Sr2VMoO6 [Cmmm, #65] by hybrid DFT (HSE06) -> calculated electronic band gap 0.6 eV
RbK5O3 [C2/m, #12] by r2SCAN+rVV10 -> m_e* 0.42 mₑ
CH7N7O4 [P-1] by hybrid DFT (HSE06) -> calculated direct band gap 3.65 eV, calculated E_gap with SO coupling 3.63 eV
Ni8Pd6Cu [P-1] by DFT (r2SCAN) -> average atomic basin volume of nickel from Bader analysis 11.0 Å3, average atomic basin volume of palladium from Bader analysis 14.9 Å3, average atomic basin volume of copper from Bader analysis 11.2 Å3